DD-r²SCANH with spin-orbit coupling run on Ca₂HgZnTe₄ (I4̄2m) finished: computed band gap = 1.84 eV
DFT-HSE06 run on Pb₈ZrTi₇O₃₂ (Fmm2) finished: computed band gap = 2.62 eV
DFT-HSE06 run on Cd3O2S (Cc) finished: computed band gap = 1.14 eV
DFT-HSE06 run on La₄RuSi₅O₁₈ (P1) finished: computed band gap = 2.72 eV